Computed values

crystal  space group  system  theory  remark  highest Γ-point phonon frequency [cm^-1]
GaScGe2O7  C2  -  DFT-r2SCAN  without LO-TO splitting  970
La4AsPI4  C2/m  keeping the La4AsPBr4 lattice  r2SCAN+D3(BJ)  without LO-TO splitting  281
Hf4CuGeN2  P-6m2  -  MACE-MPA-0 (machine-learned potential)  without LO-TO splitting  336
TiPt3S8  P-3m1  -  rVV10  without LO-TO splitting  328
Zn3PdAg  C2/c  -  DFT-HSE06  without LO-TO splitting  199
ZnTa2N4  Fd-3m  -  DFT-PBEsol  without LO-TO splitting  742
Pd5Hg  Cmmm  -  DFT-r2SCAN  without LO-TO splitting  195
Ag2ZnSiO4  Pc  -1% [001] uniaxial strain  DFT-PBEsol  without LO-TO splitting  900
ordered Cd0.125Zn0.875Se0.25Te0.75  Pmm2  under biaxial strain of -1.6% in the (010) plane  DFT-PBEsol  without LO-TO splitting  208
Li3Zn  I4/mmm  keeping the Pd3Zn lattice  DFT-r2SCAN  without LO-TO splitting  446
V2AlC MAX phase  -  -  DFT-r2SCAN  without LO-TO splitting  701
AlTaO4  F-43m  keeping the AlVO4 lattice  DFT-PBEsol  without LO-TO splitting  1233
Ba3FeBi2O9  P-3m1  external pressure of 1.5 GPa  DFT-r2SCAN  without LO-TO splitting  576
Hf4P  Pm-3m  -  DFT-HSE06  without LO-TO splitting  504
AuSnSb2  Cmmm  external pressure of 0.5 GPa  DFT-r2SCAN  without LO-TO splitting  132
Cs2AsCl5  I4mm  -  DFT-PBEsol  without LO-TO splitting  363
BaPt2As  I-42d  -3% axial strain along [110] at fixed cross-section  DFT-r2SCAN  without LO-TO splitting  328
NbMnGa  I4mm  -  PET-OMat-S (machine-learned potential)  without LO-TO splitting  258
α-AuO2F6  -  external pressure of 2 GPa  CHGNet 0.3.0+D3(BJ) (machine-learned potential)  without LO-TO splitting  1832
BAl2PAs2  I-4m2  -  DFT (LDA)  without LO-TO splitting  599
Mg2BrI3  Pm  +1.5% uniaxial strain along [010]  r2SCAN+D3(BJ)  without LO-TO splitting  271
Hf2WSn3  R-3m  -  DFT-r2SCAN  without LO-TO splitting  298
Tl3Cd2Cl7  I4/mmm  -  vdW-DF2  without LO-TO splitting  236
LaZn2Al2  P4/mmm  -  WC  without LO-TO splitting  323